Simulation summary

- hexagonal lanthanum oxide, La-site Zn (ZnLa), charge +2, spin 3/2, about C3v symmetry, nucleus: La with 7 O at 2.35 to 2.80 Å, 2.77 Å from the atom with the most spin, mean of 6 alike: PBEsol on HSE06 geometries (remark: a lower, rearranged state exists; the ground state is unsure) local spin population from Voronoi analysis -0.005 electrons
- monoclinic hafnium oxide, complex formed by Hf-site Lu and Cu in an interstitial position (Lu_Hf–Cu_i), charge -1, spin 1/2, about C1 symmetry, nucleus: Cu with 4 O at 1.96 to 2.34 Å, 3 Hf at 2.59 to 2.74 Å and 1 Lu at 2.64 Å, part of the defect and with the most spin: PBEsol on HSE06 geometries (remark: this charge is never the stable one) local spin population from Voronoi analysis 0.257 electrons
- Si2N2O (space group Cmc21), Mn on Si's site, charge +1, spin 1, about C1 symmetry, nucleus: Mn with 1 O at 1.68 Å and 3 N at 1.75 to 1.76 Å, part of the defect and with the most spin: HSE local spin population from Voronoi analysis 1.930 electrons, s-orbital spin population in the atom's PAW sphere 0.011 electrons, site-projected net spin of p character (PAW sphere) 0.002 electrons, d contribution to the site's PAW-sphere spin magnetisation 1.900 electrons
- alpha-alumina (space group R-3c), complex formed by Al-site Hf and Al-site Zr (HfAl–ZrAl), charge -1, spin 1/2, about C1 symmetry, nucleus: Hf with 6 O at 2.06 to 2.21 Å, part of the defect, 2.56 Å from the atom with the most spin: HSE local spin population from Voronoi analysis 0.271 electrons, s-orbital spin population in the atom's PAW sphere 0.002 electrons, site-projected net spin of p character (PAW sphere) 0.004 electrons, d contribution to the site's PAW-sphere spin magnetisation 0.234 electrons
- bixbyite In2O3 (space group Ia-3), Hf on In's site next to interstitial O, charge 0, spin 1/2, on the In site with 6 O at a mean 2.19 Å, about C1 symmetry, nucleus: Hf with 7 O at 2.01 to 2.21 Å, part of the defect, 2.01 Å from the atom with the most spin: PBEsol on HSE06 geometries (remark: this charge is never the stable one) local spin population from Voronoi analysis -0.014 electrons
- alpha-quartz silica (space group P3_221), complex formed by O-site C and K in an interstitial position (C_O–K_i), charge +1, spin 1, about C1 symmetry, nucleus: Si with 3 O at 1.61 to 1.63 Å and 1 C at 1.82 Å, 1.82 Å from the atom with the most spin: PBEsol on HSE06 geometries local spin population from Voronoi analysis 0.041 electrons
- zincblende gallium phosphide, Ga-site Pd (PdGa), charge 0, spin 3/2, about Td symmetry, nucleus: P with 4 Ga at 2.36 to 2.37 Å, 5.94 Å from the atom with the most spin, mean of 12 alike: PBEsol on HSE06 geometries (remark: the ground state is unsure) local spin population from Voronoi analysis 0.034 electrons
- bixbyite yttrium oxide, Y-site Ni (NiY), charge 0, spin 1/2, on the Y site with 6 O at a mean 2.28 Å, about Ci symmetry, nucleus: Y with 6 O at 2.24 to 2.34 Å, 3.4 Å from the atom with the most spin, mean of 2 alike: r2SCAN on HSE06 geometries local spin population from Voronoi analysis 0.002 electrons
- magnesium oxide (space group Fm-3m), complex formed by Mg-site Na and H in an interstitial position (Na_Mg–H_i), charge -1, spin 1/2, about C3v symmetry, nucleus: Mg with 1 H at 1.86 Å and 6 O at 2.09 to 2.19 Å, 1.86 Å from the atom with the most spin, mean of 3 alike: r2SCAN on HSE06 geometries (remark: this charge is never the stable one) local spin population from Voronoi analysis 0.000 electrons
- 4H-SiC (space group P63mc), B on C's site next to Be on Si's site, 4H polytype, charge 0, spin 1/2, on the hexagonal site of Si and the quasi-cubic site of C, about Cs symmetry, nucleus: Si with 3 C at 1.87 to 1.90 Å and 1 B at 1.93 Å, 1.93 Å from the atom with the most spin: PBEsol on HSE06 geometries (remark: this charge is never the stable one; probably depends on the cell's size) local spin population from Voronoi analysis 0.003 electrons
- zincblende gallium arsenide (space group F-43m), Ta in an interstitial position (Ta_i), charge +1, spin 1, about C3v symmetry, nucleus: Ga with 4 As at 2.39 to 2.61 Å and 1 Ta at 2.52 Å, 2.52 Å from the atom with the most spin: DD-PBE0 on HSE06 geometries local spin population from Voronoi analysis 0.010 electrons
- wurtzite aluminum nitride (space group P6_3mc), Al-site Hf (HfAl), charge 0, spin 1/2, about Cs symmetry, nucleus: Hf with 5 N at 2.02 to 2.94 Å, part of the defect and with the most spin: PBEsol on HSE06 geometries local spin population from Voronoi analysis 0.270 electrons
- wurtzite ZnO (space group P63mc), Ag on Zn's site next to interstitial H, charge +1, spin 1/2, about Cs symmetry, nucleus: Ag with 3 O at 2.02 to 2.17 Å and 1 H at 2.05 Å, part of the defect and with the most spin: DD-PBE0 on HSE06 geometries (remark: sensitive to the k-mesh) local spin population from Voronoi analysis 0.390 electrons
- zincblende indium phosphide (space group F-43m), complex formed by P-site C and a P antisite on the In site (CP–PIn), charge 0, spin 1/2, about Cs symmetry, nucleus: In with 4 P at 2.56 to 2.57 Å, 6.57 Å from the atom with the most spin: PBEsol on HSE06 geometries local spin population from Voronoi analysis 0.010 electrons
- zincblende Si0.5Ge0.5, Si-site Ag (AgSi), an ordered alloy, charge -1, spin 1, about C3v symmetry, nucleus: Si with 4 Ge at 2.39 to 2.41 Å, 3.9 Å from the atom with the most spin, mean of 6 alike: HSE (remark: the ground state is unsure) local spin population from Voronoi analysis 0.040 electrons, s-orbital spin population in the atom's PAW sphere 0.001 electrons, site-projected net spin of p character (PAW sphere) 0.010 electrons, d contribution to the site's PAW-sphere spin magnetisation 0.003 electrons
- baddeleyite (zirconia), complex formed by O-site C and Zr-site Mg (CO–MgZr), charge 0, spin 1, on the O site with 3 Zr at a mean 2.09 Å, about C1 symmetry, nucleus: Mg with 6 O at 2.00 to 2.34 Å and 1 C at 2.40 Å, part of the defect, 2.4 Å from the atom with the most spin: r2SCAN on HSE06 geometries local spin population from Voronoi analysis 0.021 electrons
- β-silicon nitride (space group P6_3/m), complex formed by Si-site Hf and Si-site Mg (HfSi–MgSi), charge -1, spin 1/2, about Cs symmetry, nucleus: Si with 4 N at 1.64 to 1.77 Å, 3.43 Å from the atom with the most spin, mean of 2 alike: PBEsol on HSE06 geometries local spin population from Voronoi analysis 0.002 electrons
- cubic diamond (carbon), Y on a lattice site (YC), charge +2, spin 3/2, about C3v symmetry, nucleus: Y with 12 C at 2.00 to 2.61 Å, part of the defect, 2.0 Å from the atom with the most spin: DD-PBE0 on HSE06 geometries (remark: the ground state is unsure) local spin population from Voronoi analysis 0.294 electrons
- HfZrO4 (space group Pc), Ga on Hf's site next to a vacancy of O, polar orthorhombic phase, Hf and Zr in alternate (001) planes, charge +2, spin 1/2, on the O site with 2 Hf and 1 Zr at a mean 2.11 Å, about C1 symmetry, nucleus: Ga with 5 O at 1.88 to 2.12 Å, part of the defect, 2.01 Å from the atom with the most spin: HSE local spin population from Voronoi analysis -0.009 electrons, s-orbital spin population in the atom's PAW sphere -0.004 electrons, site-projected net spin of p character (PAW sphere) -0.008 electrons, d contribution to the site's PAW-sphere spin magnetisation -0.001 electrons
- rutile tin dioxide (space group P4_2/mnm), Sn-site Ca (CaSn), charge +1, spin 3/2, about Cs symmetry, nucleus: Sn with 6 O at 1.97 to 2.14 Å, 2.14 Å from the atom with the most spin: HSE (remark: the ground state is unsure) local spin population from Voronoi analysis -0.006 electrons, s-orbital spin population in the atom's PAW sphere -0.003 electrons, site-projected net spin of p character (PAW sphere) -0.007 electrons, d contribution to the site's PAW-sphere spin magnetisation -0.003 electrons, f-orbital spin population in the atom's PAW sphere 0.001 electrons
- wurtzite GaN (space group P63mc), Mo on Ga's site, charge +2, spin 1/2, about Cs symmetry, nucleus: Mo with 4 N at 1.90 to 1.93 Å, part of the defect and with the most spin: HSE local spin population from Voronoi analysis 0.756 electrons, s-orbital spin population in the atom's PAW sphere 0.004 electrons, site-projected net spin of p character (PAW sphere) -0.003 electrons, d contribution to the site's PAW-sphere spin magnetisation 0.696 electrons
- diamond cubic Si (space group Fd-3m), Se on Si's site next to interstitial H, charge 0, spin 1/2, about C3v symmetry, nucleus: Se with 3 Si at 2.45 Å, part of the defect, 2.45 Å from the atom with the most spin: DD-PBE0 on HSE06 geometries (remark: the cell is far too small for this state) local spin population from Voronoi analysis 0.043 electrons
- diamond-cubic germanium (space group Fd-3m), Ti in an interstitial position (Ti_i), at the measured lattice, charge +1, spin 3/2, about Td symmetry, nucleus: Ge with 4 Ge at 2.43 to 2.52 Å and 1 Ti at 2.57 Å, 2.57 Å from the atom with the most spin, mean of 4 alike: DD-PBE0 on HSE06 geometries local spin population from Voronoi analysis 0.049 electrons
- IGZO (space group P2/m), complex formed by In-site W and a Zn antisite on the Ga site (WIn–ZnGa), Ga and Zn ordered in rows, charge +1, spin 1/2, on the In site with 6 O at a mean 2.19 Å, about C1 symmetry, nucleus: W with 6 O at 1.87 to 2.07 Å, part of the defect and with the most spin: PBEsol on HSE06 geometries local spin population from Voronoi analysis 0.654 electrons
- β-gallium oxide, Ga-site Os (OsGa), charge +1, spin 1, on the Ga site with 6 O at a mean 2.00 Å, about Cs symmetry, nucleus: Ga with 4 O at 1.82 to 1.88 Å, 3.38 Å from the atom with the most spin, mean of 2 alike: DD-PBE0 on HSE06 geometries local spin population from Voronoi analysis 0.005 electrons